| crystal | symmetry | case | functional | remark | result |
|---|---|---|---|---|---|
| amorphous In-Ga-Zn oxide (In:Ga:Zn = 3:2:1) | - | O atom (bonded to 3 In and 1 Zn at 2.03 to 2.25 Å), defect-free, quenched sample 5 | LAK on r²SCAN geometries | such values missed their lab check; a learned potential made the glass; the sign means little, as η is near 1 | ¹⁷O NMR quadrupolar coupling parameter C_Q -1.64 MHz |
| the first intermediate in the aqueous cleavage of the Si-O bond of SiF3-OSi(OH)3 (a cluster model of SiO2) by acid hydrolysis with H3O⁺ | - | 4 further explicit waters, etchant at 1 mol/L, associative path; at this point: adduct | B3LYP-D4/C-PCM | - | internuclear distance of the scissile Si–O bond to the leaving group 1.633 angstrom |
| the gas-phase ligand exchange SiH3N(CH3)2 + SnCl4 → SiH2ClN(CH3)2 + SnHCl3 | - | - | ωB97M-V//ωB97X-D3(BJ) | not checked against measurements | enthalpy barrier at 298 K with respect to the free reactants on the singlet potential energy surface 88.0 kJ/mol |
| amorphous In-Ga-Zn oxide (In:Ga:Zn = 2:1:1) | - | O atom (neighbours Ga at 1.88 Å (which has 4 O), Zn at 1.96 Å (4 O), In at 2.09 Å (4 O)), defect-free, quenched sample 5, 1 eV broadening, energy scale calibrated to ZnO's measured peak | LAK with a full core hole on r²SCAN geometries | such values missed their lab check; a learned potential made the glass | O K-edge onset energy (σ = 0.25 Mb) 531.65 eV; E_centroid (O K-edge XAS, 528–548 eV) 538.31 eV; oxygen K-edge absorption peak energy (1st of 2 peaks) 534.8 eV; O K-edge absorption peak energy (2nd of 2 peaks) 536.5 eV |
| clean anatase TiO2(101) | - | surface Ti atom (bonded to 5 O, and to O of the adsorbate; 0.7 Å below the adsorbate-free surface's top heavy atom) beside intact adsorbed acetic acid, coverage 0.86 per nm² | HSE06 ΔSCF on r²SCAN+rVV10 geometries | its calibration, in a metal, may not carry over; less sure for a transition metal in a compound | Ti 2p3/2 binding energy (referenced to the vacuum level of the adsorbate-free surface, calibrated to one measured line) 463.84 eV |
| interstitial hydrogen near the interface between SiO2 and Si(111) | - | 0.1 Å into the amorphous SiO2 from interface 1, bonded to 2 Si at charge +1, bonded to 1 Si at charge -1 | r2SCAN meta-GGA | one site in one model; a metastable level in HSE06; its rebonding leaves an atom further out short of a bond; the same calculation in HSE06 missed its lab check | ε(0/-1) − E_VBM, Si 0.31 eV |
| cubic AsB | - | complex of an As-on-B antisite defect and an As-on-B antisite defect, charge 0, atom: As with 5 As at 2.36 to 2.64 Å, part of the defect | r²SCAN ΔSCF | such values missed their lab check; one k-point can split like atoms by about 0.3 eV | EB(As 3d) − EB(As 3d, perfect crystal) -0.45 eV; initial-state contribution to the As 3d core-level shift relative to the perfect crystal 0.16 eV; final-state relaxation contribution to the As 3d BE shift from the perfect-lattice value -0.61 eV |
| amorphous 3:1:1 indium-gallium-zinc oxide | - | O atom (bonded to 3 In and 1 Ga; 3.58 Å from the defect) at an O vacancy with one H 2.2 Å away (charge -1; as H on metal; the missing O was bonded to 4 In; the metals nearest to the vacant site are In at 1.8 Å, In at 2.0 Å, In at 2.4 Å, In at 2.6 Å and In at 3.7 Å) | LAK on r²SCAN geometries | such values missed their lab check; a learned potential made the glass; it may ionize in a larger cell; metals trap two of the electrons, and in HSE06 such forms are almost never as stable as charge +1 | ¹⁷O NMR quadrupolar coupling parameter C_Q 2.38 MHz |
| the gas-phase dissociation Ru(acac)2(cod) → Ru(acac)(cod) + acac | - | acac: acetylacetonato, cod: 1,5-cyclooctadiene | ωB97M-V//ωB97X-D3(BJ) | not checked against measurements | bond cleavage energy at 0 K 2.99 eV |
| gas-phase ligand exchange between WH3(O)F and SiH4 to form WH4(O) and SiH3F | - | - | transition-state theory with Eckart tunneling on PW6B95-D3(BJ)//ωB97X-D3(BJ) (ωB97X-V for some structures) | not checked against measurements | log₁₀ of the rate coefficient in cm³ molecule⁻¹ s⁻¹ at 100 °C in the high-pressure limit -20.7; log₁₀ of the rate coefficient in cm³ molecule⁻¹ s⁻¹ at 200 °C in the high-pressure limit -19.1; log₁₀ of the rate coefficient in cm³ molecule⁻¹ s⁻¹ at 300 °C in the high-pressure limit -18.1; log₁₀ of the rate coefficient in cm³ molecule⁻¹ s⁻¹ at 400 °C in the high-pressure limit -17.3 |
| amorphous 1:1:2 indium-gallium-zinc oxide | - | O atom (bonded to 2 In and 2 Zn; to 2 In and 1 Zn without the defect; 2.56 Å from the defect) at an O vacancy holding one H (charge -1; as H on metal; the missing O was bonded to 2 In and 2 Zn; nearest metals Zn at 1.7 Å, Zn at 2.0 Å, In at 2.1 Å, In at 2.1 Å and In at 3.1 Å) | r2SCAN meta-GGA | not checked against measurements; a learned potential made the glass; it may ionize in a larger cell; metals trap two of the electrons, and in HSE06 such forms are almost never as stable as charge +1; without the cell's charged background, about 0.2 eV higher per unit of positive charge; with the core hole its sign may differ | initial-state oxygen 1s core-electron binding energy minus its mean value in the film without defects -0.49 eV; initial-state O 1s core-level binding energy shift relative to the same atom in the defect-free structure -0.33 eV |
| MgO | - | Er-for-Mg substitution, charge +1 | PBEsol (partly with r²SCAN force constants) + T-matrix | not checked against measurements; the defect's scattering is probably a little low; a charged defect's resonance can depend on the cell's size | frequency of the lowest phonon-scattering resonance, sharp or broad, determined from scattering phase shifts 3.9 THz |
| monoclinic O2Zr | P21/c | Ni-for-Zr substitution, charge +1, spin 1/2, about C1 symmetry, nucleus: O with 1 Ni at 1.93 Å and 2 Zr at 2.42 to 2.47 Å, with the most spin | r²SCAN on HSE06 geometries | a lower, rearranged state exists; in a test radical the isotropic part was over 25% off the all-electron value | ¹⁷O hyperfine coupling (Axx + Ayy + Azz)/3 -106 MHz; ¹⁷O anisotropic hfi parameter (A∥ − a)/2 -123 MHz |
| SiH4 adsorbed on Mo(321) with a precoverage of 3.0 (CH3)3CN nm⁻² | - | 1.67 nm² cell | r²SCAN+rVV10//rev-vdW-DF2 | the same calculation in rev-vdW-DF2 missed its lab check on clean surfaces; the layer rearranges into a higher form than its reference, and a lower one may exist; an adsorbed state may be short-lived; it may split as it lands; the layer has a lower arrangement that the search missed; the search may have missed a lower arrangement of the layer | Ead (negative = bound) -1.32 eV |
| W5Si3 | I4/mcm | W5Si3-type structure, in tension along [001], other stresses relaxed | r2SCAN meta-GGA | past the first instability in r2SCAN | [100] lateral strain at a longitudinal tensile strain of 7.5% -1.7 %; [100] lateral strain at a longitudinal tensile strain of 10% -2.2 %; [100] lateral strain at a longitudinal tensile strain of 12.5% -2.7 %; [100] lateral strain at a longitudinal tensile strain of 15% -3.2 %; [100] lateral strain at a longitudinal tensile strain of 17.5% -3.6 %; [100] lateral strain at a longitudinal tensile strain of 20% -4.0 % |
| Ga-Zn-O in the amorphous phase (Ga:Zn at. ratio 5:1) | - | Zn atom (bonded to 4 O; 3.65 Å from the defect) at interstitial H (charge +1; as a hydroxyl; nearest metals Ga at 2.5 Å, Ga at 2.6 Å, Ga at 3.1 Å, Ga at 3.4 Å and Ga at 3.5 Å) | r2SCAN meta-GGA | not checked against measurements; a learned potential made the glass; without the cell's charged background, about 0.2 eV higher per unit of positive charge; with the core hole its sign may differ | initial-state zinc 1s core-electron binding energy minus its mean value in the film without defects -0.03 eV; initial-state Zn 1s core-level binding energy shift relative to the same atom in the defect-free structure 0.05 eV |